BGaO3 (Pnma); r²SCAN shifted to the HSE06 gap; onset of direct absorption at 1 per μm 6.25 eV; calculated onset above band gap 0.45 eV; onset of direct absorption at 10 per μm 7.09 eV; direct absorption at 589 nm 0.00 per μm; efficiency of an ideal solar cell 0.5 μm thick by direct absorption 0.0 %
Ba2F10Mg2Mn (C2/m); r²SCAN+U shifted to the HSE06 gap; onset of direct absorption at 1 per μm 7.60 eV; calculated onset above band gap 1.83 eV; onset of direct absorption at 10 per μm 9.46 eV; direct absorption at 589 nm 0.00 per μm; efficiency of an ideal solar cell 0.5 μm thick by direct absorption 0.0 %
C10H16Cl6 (C2/c); r²SCAN+rVV10 shifted to the HSE06 gap; onset of direct absorption at 1 per μm 7.27 eV; calculated onset above band gap 0.40 eV; onset of direct absorption at 10 per μm 7.46 eV; direct absorption at 589 nm 0.00 per μm; efficiency of an ideal solar cell 0.5 μm thick by direct absorption 0.0 %
CdLi2O4Si (Pnma); r²SCAN shifted to the HSE06 gap; onset of direct absorption at 1 per μm 5.29 eV; calculated onset above band gap 0.68 eV; onset of direct absorption at 10 per μm 5.77 eV; direct absorption at 589 nm 0.00 per μm; efficiency of an ideal solar cell 0.5 μm thick by direct absorption 0.0 %
SrCrSi4O10 (P4/ncc); r²SCAN+U shifted to the HSE06 gap; onset of direct absorption at 1 per μm 4.92 eV; calculated onset above band gap 0.59 eV; onset of direct absorption at 10 per μm 5.86 eV; direct absorption at 589 nm 0.00 per μm; efficiency of an ideal solar cell 0.5 μm thick by direct absorption 0.0 %
Ba2MnO24Sr6Ti7 (Cmm2); r²SCAN+U shifted to the HSE06 gap; onset of direct absorption at 1 per μm 3.52 eV; calculated onset above band gap 0.36 eV; onset of direct absorption at 10 per μm 3.93 eV; direct absorption at 589 nm 0.00 per μm; efficiency of an ideal solar cell 0.5 μm thick by direct absorption 1.1 %
As2CsGa2O7Rb (Imm2); r²SCAN shifted to the HSE06 gap; onset of direct absorption at 1 per μm 5.04 eV; calculated onset above band gap 0.23 eV; onset of direct absorption at 10 per μm 5.45 eV; direct absorption at 589 nm 0.00 per μm; efficiency of an ideal solar cell 0.5 μm thick by direct absorption 0.0 %
CsSe2Sm (R-3m); r²SCAN+rVV10 shifted to the HSE06 gap (remark: 4f levels left out); onset of direct absorption at 1 per μm 3.22 eV; calculated onset above band gap 0.66 eV; onset of direct absorption at 10 per μm 3.30 eV; direct absorption at 589 nm 0.00 per μm; efficiency of an ideal solar cell 0.5 μm thick by direct absorption 2.1 %
F5FrNiOTi (Imma); r²SCAN+U shifted to the HSE06 gap; onset of direct absorption at 1 per μm 4.59 eV; calculated onset above band gap 0.03 eV; onset of direct absorption at 10 per μm 4.81 eV; direct absorption at 589 nm 0.00 per μm; efficiency of an ideal solar cell 0.5 μm thick by direct absorption 0.0 %
GaKSe2 (C2/c); r²SCAN+rVV10 shifted to the HSE06 gap; onset of direct absorption at 1 per μm 3.12 eV; calculated onset above band gap 0.16 eV; onset of direct absorption at 10 per μm 3.75 eV; direct absorption at 589 nm 0.00 per μm; efficiency of an ideal solar cell 0.5 μm thick by direct absorption 3.1 %
C20H22AuF6N2O6Sb (P-1); r²SCAN+rVV10 shifted to the HSE06 gap; onset of direct absorption at 1 per μm 3.87 eV; calculated onset above band gap 0.00 eV; onset of direct absorption at 10 per μm 3.89 eV; direct absorption at 589 nm 0.00 per μm; efficiency of an ideal solar cell 0.5 μm thick by direct absorption 0.1 %
Ge2MnO6Zn (P21/c); r²SCAN+U shifted to the HSE06 gap; onset of direct absorption at 1 per μm 3.67 eV; calculated onset above band gap 0.93 eV; onset of direct absorption at 10 per μm 5.08 eV; direct absorption at 589 nm 0.00 per μm; efficiency of an ideal solar cell 0.5 μm thick by direct absorption 1.4 %